First-principles data

formula  case  theory  remark  minimum Ru-Mo distance between adsorbate Ru and surface Mo [Å]
Ru(EtCp)2 adsorbed on bare β-Mo2N(001)  non-dissociative adsorption, θ = 0.69 nm⁻²  r2SCAN+rVV10  partly dissociated, with a bond stretched by over 18%; the surface is metastable, as it has a lower form  2.35